First-principles data

We ran RPBE//rev-vdW-DF2 on the reaction TaBr5(g) + Si2Cl6(g) + 11/2 H2(g) → TaSi2(s) + 5 HBr(g) + 6 HCl(g) (remark: this method missed its lab check, putting depositions too far uphill) and found that its ΔE_elec of reaction is 6.37 eV, its Gibbs reaction energy at 200 °C, all gases at 1 bar each is 3.77 eV, its Gibbs reaction energy at 300 °C, all gases at 1 bar each is 3.25 eV and its Gibbs reaction energy at 400 °C, all gases at 1 bar each is 2.73 eV.
We ran r²SCAN+rVV10//rev-vdW-DF2 on an adlayer of NH on Ru/Si-terminated CsCl-type RuSi(110) (0.97 nm² cell) (remark: not checked against measurements) and found that its average formation energy per adsorbate at a coverage of 1.0 nm⁻², relative to gas-phase NH₃ and H₂ is -0.11 eV and its average formation energy per adsorbate at a coverage of 4.1 nm⁻², relative to gas-phase NH₃ and H₂ is -0.24 eV.
We ran r2SCAN on Sb substituting for Si at the (111) twin boundary in MnP-type NiSi (substituting for Si 1.6 Å from the boundary plane, one solute atom per 1.14 nm²) (remark: not checked against measurements) and found that its energy of the segregated solute minus that of the solute on a substitutional site in bulk NiSi is -0.52 eV.
When an O atom (bonded to 3 Hf at 1.96 to 2.19 Å; 2.3 Å from the defect's centre; 1.7 Å into the amorphous HfO2 from the interface) at an O vacancy (charge +2; 2.1 Å into the amorphous HfO2 from the interface) in a stack of a-HfO₂ on monolayer MoS₂ is calculated with HSE06 on HSE06+D3(BJ) geometries (remark: one small model of the interface), the IAO partial charge on O in the ground state is -0.76 e.
We ran r²SCAN on r²SCAN+rVV10 geometries on 2H-MoSe2 (P63/mmc) with Nb on 12.5% of the Mo sites (2.0×10²¹ cm⁻³) (bulk layered crystal, periodic array of neutral dopants, at the undoped r2SCAN+rVV10 lattice, no spin-orbit coupling) (remark: not checked against measurements) and found that its distance of the Fermi level below the top of the valence band when as many holes are added to the undoped host's rigid bands is 0.466 eV and its Fermi-level density of states N(EF) for the same number of holes in rigid host bands is 1.3e+22 per eV per cm³.
We ran PBEsol on HSE06 geometries on the model's 4 O atoms bonded to three Hf and one Zn in the amorphous HfO2 in a stack of HfO₂ on In₃GaZn₂O₈ (both amorphous) (remark: atoms' shifts narrowly missed their lab check; one small model of the interface; includes this model's interface dipole) and found that its site-averaged O 1s XPS binding energy shift from the mean peak position inside the amorphous In₃GaZn₂O₈ (initial-state approximation) is -0.16 eV, its minimum O 1s binding energy shift without final-state screening, measured from the average line inside the amorphous In₃GaZn₂O₈ is -0.28 eV and its upper end of the range of initial-state O 1s binding-energy shifts from the average line inside the a-In₃GaZn₂O₈ is -0.01 eV.
When the aqueous cleavage of the Ge-O bond of Ge(OH)3-OGeH3 (a cluster model of GeO2) by HF with H3O⁺ (3 further explicit waters, etchant at 1 mol/L, its parts already together, associative path) is calculated with LC-ωPBE-D3(BJ)/SMD//B3LYP-D4 (remark: this method missed its lab check), the largest free energy barrier at 25 °C measured from the reactants or any preceding minimum is 41.8 kJ mol⁻¹ and the log10 of the Eyring rate constant per bond (s⁻¹) at 25 °C and 1 M preassociated etchant is 5.5.
We ran transition-state theory on optB88-vdW//r²SCAN+rVV10 on bis(tert-butylimido)bis(dimethylamido)molybdenum adsorbed on a full inhibitor layer of ethanol (bound by EtOH → C2H5O* + ½ H2; 6.7 per nm²) on bare TiN(100) (1.78 nm² cell, gas at 10 Pa) (remark: not checked against measurements; with estimated vibrations) and found that its log10(equilibrium coverage) of the molecularly adsorbed species at 250 °C, as a fraction of sites and with reactions neglected is -8.3.
We ran PBEsol on the V_{Mg}–In_{Mg} complex in rock-salt MgO (at the energy minimum of the migration path) (remark: a rival form or path lies close; not checked against measurements) and found that its algebraically smallest eigenvalue of Pij, the elastic dipole tensor, in the -1 charge state with EF at the valence-band edge (positive if the crystal expands) is 6.7 eV, its P2 (principal elastic dipole components ordered P1 ≤ P2 ≤ P3, positive = expansive), q = -1, EF = E_VBM is 8.5 eV and its most positive principal value of the elastic dipole tensor for charge state -1, Fermi level pinned at the VBM (positive for an expansive defect) is 8.6 eV.
We ran r2SCAN on an O atom (bonded to 1 Ga and 3 Zn; 3.20 Å from the defect) at an O vacancy holding two H (charge 0; as two H on metals; the missing O was bonded to 2 Ga and 2 Zn; nearest metals Ga at 1.9 Å, Zn at 2.3 Å, Zn at 2.7 Å, Zn at 3.0 Å and Ga at 3.0 Å) in amorphous Ga-Zn-O with Ga:Zn = 1:1 (remark: not checked against measurements; a learned potential made the glass; with the core hole its sign may differ) and found that its initial-state ΔBE(O 1s) vs. the O mean in the defect-free film is 0.35 eV and its O 1s binding energy shift in the initial-state approximation, relative to the same atom without the defect is -0.01 eV.
We ran ωB97M-V//ωB97X-D3(BJ) on the reactant complex (RC) for the ligand-exchange reaction WOCl₄ + BH₃ → WH(O)Cl₃ + BH₂Cl in the gas phase (singlet state) (remark: not checked against measurements) and found that its enthalpy at 298 K with respect to the infinitely separated reactants is -42.5 kJ mol⁻¹.
When the mean spectrum of 8 random O atoms in amorphous In-Ga-Zn oxide (In:Ga:Zn = 3:1:1) (defect-free, quenched sample 1, 1 eV broadening, energy scale calibrated to ZnO's measured peak) is calculated with LAK with a full core hole on r²SCAN geometries (remark: not checked against measurements; a learned potential made the glass), the peak absorption cross section at the oxygen K edge (1st peak out of 2) is 0.90 Mb and the O K-edge absorption cross section at the 2nd of 2 peaks is 0.34 Mb.
When the Hᵢ–Al_{Si} complex in 4H-SiC (4H polytype, charge -1, spin 1/2, on the quasi-cubic site of Si, about Cs symmetry, nucleus: Si with 4 C at 1.89 to 1.91 Å and 1 H at 2.02 Å, 2.02 Å from the atom with the most spin) is calculated with HSE06 (remark: this charge is never the stable one; the isotropic part lacks core polarization), the isotropic hyperfine constant a(²⁹Si) is -28.9 MHz and the axial component b of the ²⁹Si hyperfine tensor (A∥ = a + 2b) is 0.44 MHz.
We ran ωB97X-D3(BJ) on gaseous Si2 (name: disilicon) and found that its partial charge per Si atom (Hirshfeld) is 0.00 e and its Hirshfeld ρs per Si atom is 1.
We ran rev-vdW-DF2 on SiH3CH3 adsorbed on Si-terminated C54-TiSi2(111) (remark: this method missed its lab check on binding energies) and found that its harmonic Gibbs free energy of adsorption at 10 Pa and 200 °C is 0.70 eV, its harmonic Gibbs free energy of adsorption at 10 Pa and 300 °C is 0.93 eV and its harmonic Gibbs free energy of adsorption at 10 Pa and 400 °C is 1.15 eV.
When Al₀.₇₅Sc₀.₂₅N in the rock-salt (B1) structure with O replacing 6.25% of the anions and 2.08% of the cation sites left vacant for charge compensation (zero external stress, random alloy modelled by one Al₃₅Sc₁₂N₄₅O₃ SQS) is calculated with PBEsol (remark: the same calculation in HSE06 missed its lab check), the calculated energy band gap (counting any defect levels) is 1.80 eV.